{"compound": "In2Ga2Sb3As", "space_group": "P4mm", "method": "HSE06", "average volume per atom [Å3/atom]": 25.3}
{"compound": "SrPdF6", "space_group": "Fm-3m", "system": "+3% biaxial strain in the (001) plane", "method": "HSEsol", "average volume per atom [Å3/atom]": 20.4}